Within PET-OMat-S+D3(BJ) (machine-learned potential), a (0 0 1) slab of CuPdBiSe₃ (copper palladium bismuth selenide) (space group P2₁2₁2₁, no. 19) (thickness t = 13.3 Å) is found to have a surface energy of 0.5 J/m2. Within PET-OMat-S (machine-learned potential), a (0 0 1) slab of BaPt₄B₄ (barium platinum boride) (space group I4/m, no. 87) (thickness t = 3.5 Å) is found to have a surface energy of 0.9 J/m2. Within HISS+SOC, a TlHfS₂F(1 0 0) slab (space group P2₁/m, no. 11) (thickness t = 15.0 Å) (remark: doubtful: it includes the strain energy of another functional's geometry) is found to have a surface energy of 0.1 J/m2. A (0 0 1) slab of Na₄SnSe₄ (sodium tin selenide) (space group P-42₁c, no. 114) (thickness t = 10.9 Å) was studied in TM (remark: doubtful: it includes the strain energy of another functional's geometry), where its surface energy equals 0.4 J/m2. Within PET-OMat-S (machine-learned potential), a (1 0 0) slab of Ni₅O₈ (nickel oxide) (space group C2/m, no. 12) (thickness t = 13.5 Å) (remark: not the ground state) is found to have a surface energy of 0.8 J/m2. Measurements on Ag (phase not stated) find a mean surface energy of 1.12 J/m² (at melting point). Within SCAN+rVV10, a 4H-silver(11-20) slab (thickness t = 8.6 Å) (remark: doubtful: it includes the strain energy of another functional's geometry) is found to have a surface energy of 1.3 J/m2. Within BEEF-vdW, an intermetallic Mg₂Pd₃Sn(10-10) slab (space group P-3m1, no. 164) (thickness t = 15.6 Å) (remark: doubtful: it includes the strain energy of another functional's geometry) is found to have a surface energy of 1.1 J/m2. Within PET-OMAD-S (machine-learned potential), a silver sulfide(1 0 0) slab (space group P2₁2₁2₁, no. 19) (thickness t = 8.8 Å) is found to have a surface energy of 0.2 J/m2. A (0 0 1) slab of BaPdGe (barium palladium germanide) (space group P2₁3, no. 198) (thickness t = 10.1 Å) was studied in HSE06 (remark: doubtful: it includes the strain energy of another functional's geometry), where its surface energy equals 0.9 J/m2. Within SevenNet-l3i5 (machine-learned potential), a (11-20) slab of Ba₂AuN (barium gold nitride) (space group R3m, no. 160) (thickness t = 4.0 Å) is found to have a surface energy of 0.2 J/m2. a neptunium dodecaboride(0 0 1) slab (space group Fm-3m, no. 225) (thickness t = 7.4 Å) was studied in r2SCAN, where its surface energy equals 4.0 J/m2. A (0 0 1) slab of LaCoC (lanthanum cobalt carbide) (space group P2₁/c, no. 14) (thickness t = 11.1 Å) was studied in OFR2 (remark: doubtful: it includes the strain energy of another functional's geometry), where its surface energy equals 1.4 J/m2. The (001) surface of YbNi4P2 (space group P42/mnm) (3.5 Å film) was studied in HSE06 (remark: doubtful: it includes the strain energy of another functional's geometry), where its surface energy equals 1.6 J/m2. a Nb₄SbSe₈(0 0 1) slab (space group F-43m, no. 216) (thickness t = 15.8 Å) was studied in PBEsol, where its surface energy equals 0.3 J/m2. Within MS1, the (110) surface of tetragonal CeC2 (space group I4/mmm) (10.5 Å film) (remark: doubtful: it includes the strain energy of another functional's geometry) is found to have a surface energy of 0.7 J/m2. Within r2SCAN+SOC, a (1 0 0) slab of Ti₂PdSi₂ (titanium palladium silicide) (space group P4/mbm, no. 127) (thickness t = 6.2 Å) (remark: doubtful: it includes the strain energy of another functional's geometry) is found to have a surface energy of 2.1 J/m2. an intermetallic CaLa₄Ag₅(1 1 0) slab (space group P4/mmm, no. 123) (thickness t = 7.8 Å) was studied in PBEsol, where its surface energy equals 0.8 J/m2. Within HSE06, a (1 0 0) slab of SrPtAl₂Si (strontium platinum aluminum silicide) (space group I4mm, no. 107) (thickness t = 10.5 Å) (remark: doubtful: it includes the strain energy of another functional's geometry) is found to have a surface energy of 1.2 J/m2. Within HSE06, an intermetallic MgIrZn(1 1 0) slab (space group I4mm, no. 107) (thickness t = 13.3 Å) (remark: doubtful: it includes the strain energy of another functional's geometry) is found to have a surface energy of 1.6 J/m2. The (11-20) surface of KPF6 (space group R-3) (11.0 Å film) was studied in GAM (remark: doubtful: it includes the strain energy of another functional's geometry), where its surface energy equals 0.1 J/m2. A (11-20) slab of ScHfP₂ (scandium hafnium phosphide) (space group R-3m, no. 166) (thickness t = 12.9 Å) was studied in r2SCAN, where its surface energy equals 1.7 J/m2. Within EAM (force field), the (110) surface of Ti3Al7 (space group C2/m) (3.7 Å film) is found to have a surface energy of 1.3 J/m2. an ordered AlP₀.₅As₀.₅(1 0 0) slab (space group Pca2₁, no. 29) (thickness t = 6.8 Å) was studied in r2SCAN, where its surface energy equals 0.4 J/m2. The (100) surface of CuIn (space group I4/m) (4.7 Å film) was studied in r2SCAN+SOC (remark: doubtful: it includes the strain energy of another functional's geometry), where its surface energy equals 0.9 J/m2. Within r2SCAN, the (100) surface of WRhPt (space group I4mm) (11.0 Å film) is found to have a surface energy of 2.8 J/m2. an intermetallic PtPd₃(11-20) slab (space group P-6m2, no. 187) (thickness t = 4.1 Å) was studied in HSEsol (remark: doubtful: it includes the strain energy of another functional's geometry), where its surface energy equals 1.9 J/m2. A (1 1 0) slab of Pd₃Se (palladium selenide) (space group Cmcm, no. 63) (thickness t = 9.1 Å) was studied in BLYP (remark: doubtful: it includes the strain energy of another functional's geometry), where its surface energy equals 0.6 J/m2. Within MS-B86bl, an intermetallic TiAu₄(1 0 0) slab (space group I4/m, no. 87) (thickness t = 6.5 Å) (remark: doubtful: it includes the strain energy of another functional's geometry) is found to have a surface energy of 1.7 J/m2. The (110) surface of SrPdTe (space group I41md) (18.8 Å film) was studied in HSE06, where its surface energy equals 0.5 J/m2. A (1 0 0) slab of Sr₂TaO₄ (strontium tantalum oxide) (space group I4/mmm, no. 139) (thickness t = 6.0 Å) was studied in r2SCAN+D3(BJ)-ATM, where its surface energy equals 1.2 J/m2. A (1 0 0) slab of Zr₂TiN (zirconium titanium nitride) (space group Immm, no. 71) (thickness t = 6.6 Å) was studied in LDA (remark: doubtful: it includes the strain energy of another functional's geometry), where its surface energy equals 2.5 J/m2. The (100) surface of Ta3W2Mo (space group P2/m) (8.4 Å film) was studied in MACE-MPA-0 (machine-learned potential), where its surface energy equals 3.5 J/m2.